Computed values

[r²SCAN+rVV10] bare C54-TiSi2(001), surface Si atom (bonded to 4 Ti and 2 Si, and to S of the adsorbate; level with the adsorbate-free surface's top heavy atom) beside intact adsorbed COS, coverage 0.64 per nm² (remark: the thin slab distorts; the surface is metastable, as it has a lower form; partly dissociated, with a bond stretched by over 18%): shortest bond length Si-Ti = 2.53 Å, longest bond length Si-Ti = 2.94 Å, shortest bond length Si-Si = 2.56 Å, longest bond length Si-Si = 2.58 Å, bond length Si-S (to the adsorbate) = 2.24 Å